LDA gives Ba3SrIr2O8 (Amm2) (remark: doubtful: it includes the strain energy of another functional's geometry) a mixing enthalpy with respect to I4/mmm Ba2IrO4 and I4/mmm Sr2IrO4 of 5.522 meV per atom.